Calculated properties

orthorhombic TiW (space group Cmmm) | r²SCAN | density 11.98 g/cm³ | energy above competing phases 62 meV/atom | cohesive energy 6.32 eV/atom | states at Fermi level 0.99 per eV per atom
CoAl(BO3)2 (space group R-3) | r²SCAN | formation energy -2.42 eV per atom
SnGeTe2 (space group P63mc) | r²SCAN | net magnetic moment 0.00 μB per atom
CsTa6S8 (space group #174) | isotropic Eliashberg theory in r²SCAN | superconducting temperature by isotropic Eliashberg theory in r2SCAN 0.9 K